{"formula": "K2LiGaAs2", "sg": "Cmce", "case": "(110) surface, 4.8 Å film", "xc": "GAM", "computed minimum direct band gap [eV]": 0.865}
{"formula": "Zn4STe3(100) surface", "sg": "No. 121", "case": "11.8 Å slab", "xc": "PBEsol+D3", "computed minimum direct band gap [eV]": 1.054}
{"formula": "NaGeBiTe3(11-20) surface", "sg": "No. 156", "case": "8.6 Å slab", "xc": "HSE06", "computed minimum direct band gap [eV]": 1.633}
{"formula": "RbCuO2", "sg": "Cmcm", "case": "(100) surface, 12.1 Å film", "xc": "HISS", "computed minimum direct band gap [eV]": 3.587}
{"formula": "Zn2Mg2S3Te(010) surface", "sg": "No. 8", "case": "10.0 Å slab", "xc": "r²SCAN-L", "computed minimum direct band gap [eV]": 2.712}
{"formula": "SnS2", "sg": "I-42d", "case": "(110) surface, 6.1 Å film", "xc": "PBEsol", "computed minimum direct band gap [eV]": 1.165, "observed": "bulk SnS2 (CdI2 type (C6), P-3m1): smallest direct gap = 2.88 eV (direct transition, optical absorption)"}
{"formula": "HfLaSbO6(11-20) surface", "sg": "No. 149", "case": "10.8 Å slab", "xc": "r2SCAN", "computed minimum direct band gap [eV]": 3.343}
{"formula": "CuCs5Sb2(10-10) surface", "sg": "No. 166", "case": "9.2 Å slab", "xc": "HSEsol", "remark": "doubtful: the gap is so narrow that the bands may be crossed or inverted", "computed minimum direct band gap [eV]": 0.157}